Computed values

compound	symmetry	method	E(VB) − E(VB−1) [eV]
Ra₂PoO₄	I4/mmm, No. 139	DFT-r2SCAN	2.36
Tl(H₂S)(SH)	P1̄, No. 2	r2SCAN+rVV10	0.54
RbGaBP₂O₈(OH)	P2₁/c, No. 14	DFT-r2SCAN	0.00
GeSe2	Fdd2	r2SCAN+rVV10	0.00
Ba₂HfS₄	I4/mmm, No. 139	r2SCAN+rVV10	0.08
C6H6AgNO4	P21/c	r2SCAN+rVV10	0.00
Hf₂Pd₂InBi	I4̄2d, No. 122	DFT-r2SCAN	0.00
La2Ti2O7	C2/m	DFT-r2SCAN	0.08
C₁₈H₂₄Cl₂N₄O₂	P1̄, No. 2	r2SCAN+rVV10	0.05
CaYAgTe₂S	Cmcm, No. 63	r2SCAN+rVV10	0.00
Ca3C3Te	P-6m2	DFT-r2SCAN	0.00
InGeS₃	P3̄1m, No. 162	r2SCAN+rVV10	0.37
K2AuTaS4	Fddd	r2SCAN+rVV10	0.04
AgCuSe	Cm	r2SCAN+rVV10	0.52
LiNbBr₆	R3̄, No. 148	r2SCAN+rVV10	0.03
Rb₃Bi₂InS₆	C2/m, No. 12	r2SCAN+rVV10	0.13
AcSbOS2	P4/nmm	r2SCAN+rVV10	0.00
Cs₃KHg₂Cl₈	P3̄m1, No. 164	r2SCAN+rVV10	0.00
Cs2RbTlBi2	Ibam	r2SCAN+rVV10	0.00
KLiSO₄	P6₃, No. 173	DFT-r2SCAN	0.00
PbTh(AsO4)2	C2/m	DFT-r2SCAN	0.11
NaTl₃F₆	Fm3̄m, No. 225	DFT-r2SCAN	0.00
CaMoON₂	P1, No. 1	DFT-r2SCAN	0.24
Sc₂Te₃	C2/c, No. 15	r2SCAN+rVV10	0.01
Ag₂CuRhCl₆	P1, No. 1	r2SCAN+rVV10	0.05
AgGa(SO₄)₂	C2/m, No. 12	DFT-r2SCAN	0.17
Mg2OSe	Pmmn	DFT-r2SCAN	0.30
C₁₆H₉N₃O₂S₂	P2₁, No. 4	r2SCAN+rVV10	0.15
CsCaYF₆	Imma, No. 74	DFT-r2SCAN	0.00
C₁₀H₁₀Cl₂N₂S₂Zn	C2/c, No. 15	r2SCAN+rVV10	0.00
Cs₂HfF₆	P3̄m1, No. 164	DFT-r2SCAN	0.00
K3IO5	P4/nmm	DFT-r2SCAN	0.03